Calculated properties

| crystal | case | theory | remark | result |
|---|---|---|---|---|
| low-density non-crystalline InGaZnO₄ (mass density 5.53 g/cm³) | In atom (with a share of the trapped electrons; neighbours O at 2.18, 2.20, 2.22 and 2.25 Å; nearest metal In at 2.80 Å; 2.76 Å from the defect) at interstitial H (charge -1; as a hydroxyl; nearest metals Ga at 2.4 Å, In at 2.6 Å, In at 2.8 Å, Ga at 2.8 Å and In at 2.8 Å) | HSE06 on r2SCAN geometries | such values missed their lab check, which had only other elements; a learned potential made the glass; the structure isn't a minimum in HSE06; metals trap two of the electrons, and in HSE06 such forms are almost never as stable as charge +1; includes a lasting rearrangement of the glass | ¹¹⁵In NMR quadrupolar coupling parameter C_Q -194 MHz; quadrupolar asymmetry 0.50 |
| non-crystalline In–Ga–Zn oxide with [In]:[Ga]:[Zn] = 5:1:6 | In atom (bonded to 4 O; to 5 O without the defect; 3.34 Å from the defect) at an O vacancy (charge 0; the missing O was bonded to 3 In; nearest metals In at 1.3 Å, In at 2.2 Å, In at 3.0 Å, Zn at 3.3 Å and In at 3.3 Å) | HSE06 on r2SCAN geometries | such values missed their lab check, which had only other elements; a learned potential made the glass; includes a lasting rearrangement of the glass | ¹¹⁵In NMR quadrupolar coupling parameter C_Q 236 MHz |
| a-In-Zn-O (cation ratio In:Zn = 1:1) | In atom (with a share of the trapped electrons; neighbours O at 2.05, 2.18 and 2.22 Å; nearest metal In at 2.95 Å; 3.88 Å from the defect) at interstitial H (charge -1; as a hydroxyl; nearest metals In at 2.6 Å, In at 2.6 Å, Zn at 2.7 Å, In at 2.7 Å and In at 2.9 Å) | LAK on r2SCAN geometries | such values missed their lab check, which had only other elements; a learned potential made the glass; it may ionize in a larger cell; metals trap two of the electrons, and in HSE06 such forms are almost never as stable as charge +1 | ¹¹⁵In NMR quadrupolar coupling parameter C_Q 252 MHz; quadrupolar asymmetry 0.55 |
| amorphous In-Zn oxide (In:Zn = 2:1) | In atom (bonded to 5 O; 3.05 Å from the defect) at interstitial H (charge -1; as H on metal; nearest metals Zn at 1.6 Å, In at 2.1 Å, In at 3.1 Å, In at 3.6 Å and Zn at 3.6 Å) | HSE06 on r2SCAN geometries | such values missed their lab check, which had only other elements; a learned potential made the glass; usually not the lowest form at this charge | ¹¹⁵In NMR quadrupolar coupling parameter C_Q 262 MHz |